Calculated properties

vdW-DF2 gives carbon substituting for nitrogen (site 4 of 7) in Al₂B₅N₇ (#160) (3.57% C) (remark: doubtful) a net spin magnetisation per cell of 0.183 μB and a largest local magnetic moment (spin contribution) of 0.020 μB.

r2SCAN predicts that a neutral vacancy on the barium sublattice in Ti₅Ba₂O₉ (#123) (32-atom cell) has a density of states N(E) averaged over approximately EF ± 0.4 eV of 0.345 states/eV per atom.

rVV10 predicts that TiZn₂Cu₄GeS₈ (#6) (remark: doubtful) has a harmonic mean of the directional hole effective masses of 1.018 m0.

PBEsol gives Mg3Pt12Ag (P4/mmm) a density of states N(E) averaged over approximately EF ± 0.4 eV of 0.771 states/eV per atom.

HSE06 gives germanium substituting for silicon in Zr₃C₂Si (#194) (1 in 8) a density of states N(E) averaged over approximately EF ± 0.4 eV of 0.242 states/eV per atom.

r2SCAN predicts that bismuth substituting for nickel in B20 NiSi (1 in 16) has a substitution energy of 5.78 eV.

HISS predicts that a neutral vacancy on the selenium sublattice in a sheet of Ga₂TeSe (32-atom cell) has a calculated largest energy gap near the Fermi level of 1.358 eV and a calculated gap between the highest occupied and lowest unoccupied levels of 1.358 eV.

r2SCAN predicts that SrGeF₆(110) (#225) (14.9 Å film) has an electron affinity of 2.54 eV.

PBEsol gives Ag₂MgGeSe₄(100) (#82) (11.9 Å film) an E_vac − E_VBM of 5.97 eV.

r2SCAN+rVV10 gives CoBaSi₂(100) (#59) (5.8 Å film) a WF of 3.12 eV.

PBEsol predicts that a neutral vacancy on the nitrogen sublattice in ZnTi₃N₂ (#194) (48-atom cell, from the pure elements) has a defect formation enthalpy ΔHf of 4.12 eV.

HSE06+D3(BJ) gives antimony substituting for molybdenum (next to 3 S and 3 Se) in V₂Mo₂S₅Se₃ (#1) (1 in 4) (remark: doubtful: the cell isn't fully relaxed) a density of states N(E) averaged over approximately EF ± 0.4 eV of 0.259 states/eV per atom.

LDA gives CuHfSi₂(100) (#129) (9.1 Å film) a density of states N(E) averaged over approximately EF ± 0.2 eV of 0.513 states/eV per atom.

r2SCAN gives Hg₃Cd₂Te₅(100) (#44) (9.2 Å film) an E_vac − E_VBM of 5.28 eV.

r2SCAN+rVV10+SOC predicts that RaB₂SnO₆ (#148) has a calculated largest energy gap near the Fermi level of 4.312 eV and a calculated gap between the highest occupied and lowest unoccupied levels of 4.312 eV.

MACE-MPA-0+D3(BJ) (machine-learned potential) predicts that GaInZn₂MgO₆ (#6) has a mean atomic volume of 12.1 A^3/atom.